Q: What does HISS+SOC give for the (11-20) surface of Pb2CdSTe2 [P-3m1] (13.0 Å film) (remark: doubtful: the cells may differ in a second way, such as a distortion that only some of them made, so their differences needn't come from the stated change)?
A: The computed band gap is 1.41 eV.

Q: What does vdW-DF3-opt1 give for Hf substituting for Ag in chalcopyrite AgInS2 [I-42d] (1 in 8)?
A: The computed widest gap in the density of states around EF is 0.236 eV and the computed energy of the lowest unoccupied state relative to the highest occupied state is 0.000 eV.
When undoped AgInS2 (chalcopyrite, I-42d) is measured, the band gap is 1.9 eV (direct, at unspecified low temperature, electroreflectance).

Q: What does r2SCAN give for sulfur incorporated on the oxygen sublattice (site 5 of 7) in Ba₂Ti₁₃O₂₂ [Cmce, No. 64] (1 out of 44)?
A: The substitutional energy is 4.42 eV.

Q: What does HSE06 give for a (100) slab of KIO₂F₂ [Pca2₁, No. 29] (8.3 Å thick film)?
A: The EA is 1.65 eV.

Task: estimate the r2SCAN result for a (100) slab of Nb₃Ge₂ [P4/mbm, No. 127] (10.2 Å thick film).
Answer: density of states within about 0.2 eV of the Fermi energy 0.591 states/eV per atom

Task: estimate the r2SCAN+SOC result for a (112̄0) slab of Pt₂CuIn₄ [R3̄m, No. 166] (8.6 Å thick film).
Answer: electron work function 4.38 eV

Task: estimate the HSE06 result for ZrNbFe₂P₂ [Pmn2₁, No. 31].
Answer: computed band gap 0.00 eV

Task: estimate the LDA result for a (111) slab of body-centered cubic V (16.2 Å thick film) (remark: doubtful: it includes the strain energy of another functional's geometry).
Answer: surface energy 2.92 J/m2
Experiment gives V (bcc, Im-3m) a mean surface energy of 2.5 J/m².

Task: estimate the mBEEF result for Nb₇Mo [P4/mmm, No. 123].
Answer: density of states within about 0.4 eV of the Fermi energy 1.250 states/eV per atom

Task: estimate the AM05 result for neutral scandium on the zinc site in ScCuZnAl [F4̄3m, No. 216] (32 atoms per supercell, pure elements as reference) (remark: doubtful: it includes the strain energy of another functional's geometry).
Answer: defect formation energy 1.37 eV

Q: What does r2SCAN give for hafnium incorporated on the iron sublattice in L12 Ni₃Fe (1 out of 8) (remark: doubtful)?
A: The substitutional energy is -0.58 eV.

Q: What does PBEsol give for zinc incorporated on the gallium sublattice in TiMoGa [I4mm, No. 107] (1 out of 9)?
A: The substitutional energy is 0.90 eV.

Q: What does r2SCAN give for Sb substituting for Sn in PdAuSn4 [P4/mmm] (1 in 16)?
A: The density of states within about 0.4 eV of the Fermi energy is 0.417 states/eV per atom.

Q: What does LDA give for a neutral tin vacancy (site 1 of 2) in CsKCdSn [Amm2, No. 38] (32 atoms per supercell, pure elements as reference) (remark: doubtful: it includes the strain energy of another functional's geometry)?
A: The defect formation energy is 1.57 eV.

Q: What does r2SCAN+rVV10 give for Y₉In₃N₂ [P3̄m1, No. 164]?
A: The density of states within about 0.4 eV of the Fermi energy is 0.691 states/eV per atom.

Task: estimate the r2SCAN result for the (001) surface of CaNiGa4 [Pmma] (20.5 Å film).
Answer: density of states within about 0.2 eV of the Fermi energy 0.247 states/eV per atom

Task: estimate the PBEsol+DMFT result for a neutral oxygen vacancy (site 2 of 2) in La₂IrRhP₂O₂ [P4̄m2, No. 115] (cell size N_atoms = 32).
Answer: long-time d-shell moment in the paramagnet (maximum over sites) 0.150 Bohr magnetons and maximum equal-time d-shell moment 1.210 Bohr magnetons

Task: estimate the vdW-DF2 result for a 2D form of Sr₂CaI₆ [C2/m, No. 12] (2-layer-thick film).
Answer: cleaving energy 0.20 J/m2

Task: estimate the PET-OMAD-S (machine-learned potential) result for hafnium incorporated on the scandium sublattice in CaScSn₆ [P4/mmm, No. 123] (1 out of 4).
Answer: substitutional energy 1.06 eV

Task: estimate the PBEsol result for Ga₃Al₃N₅P [Cm, No. 8].
Answer: computed energy of the lowest unoccupied state relative to the highest occupied state 0.000 eV

Q: What does PET-OMat-S (machine-learned potential) give for Ba₃RuN₃ [P6₃/m, No. 176]?
A: The atomic volume is 23.9 Å³/atom.

Task: estimate the PBEsol result for the (11-20) surface of Pt2Ni3Sn4 [P3m1] (4.2 Å film).
Answer: surface energy 1.21 J/m2

Q: What does HSE06 give for a neutral niobium vacancy in Ta₂NbSb [P4₂/mmc, No. 131] (32 atoms per supercell, pure elements as reference) (remark: doubtful: it includes the strain energy of another functional's geometry)?
A: The defect formation energy is 3.16 eV.

Task: estimate the r2SCAN result for neutral germanium on the vanadium site in TaVGe [P4/nmm, No. 129] (cell size N_atoms = 24).
Answer: density of states within about 0.4 eV of the Fermi energy 0.519 states/eV per atom

Q: What does PBEsol give for tantalum incorporated on the zirconium sublattice in ZrIrPdAl [F4̄3m, No. 216] (1 out of 8)?
A: The density of states within about 0.4 eV of the Fermi energy is 0.589 states/eV per atom.

Task: estimate the HSE06 result for the (10-11) surface of Rh3In4 [R-3m] (11.5 Å film).
Answer: computed band gap 0.00 eV

Q: What does r2SCAN+SOC give for a neutral carbon vacancy (site 1 of 2) in HfTi₇C₂N₂ [Pmm2, No. 25] (36 atoms per supercell, pure elements as reference) (remark: doubtful: it includes the strain energy of another functional's geometry)?
A: The defect formation energy is 2.90 eV.

Task: estimate the revPBE0 result for vanadium incorporated on the cadmium sublattice in rock-salt CdS [Fm3̄m, No. 225] (12.5% V-doped) (remark: doubtful).
Answer: computed widest gap in the density of states around EF 1.621 eV
When undoped CdS (wurtzite, P63mc) is measured, the band gap is 2.45 eV.

Q: What does PET-OMat-S (machine-learned potential) give for a neutral Mo vacancy (site 3 of 3) in ZrMo3S6Te2 [P3m1] (36-atom cell, from the pure elements) (remark: doubtful: it includes the strain energy of another functional's geometry)?
A: The defect formation energy is 3.63 eV.

Task: estimate the r2SCAN result for LaB₄C₄ [P6̄m2, No. 187].
Answer: volumetric mass density 3.266 g/cm3, average nearest-neighbor distance ⟨dNN⟩ 1.686 Å, length of lattice vector a 5.395 Å, lattice parameter c 4.643 Å, average bond length from C to its 3 closest atoms 1.558 Å and average bond length from B to its 3 closest atoms 1.558 Å

Q: What does HSE06 give for Fe₆PtNi₂ [C2/m, No. 12]?
A: The computed band gap is 0.00 eV.

Q: What does PBEsol give for a (100) slab of Pd₃Se [Cmcm, No. 63] (3.8 Å thick film)?
A: The surface energy is 1.56 J/m2.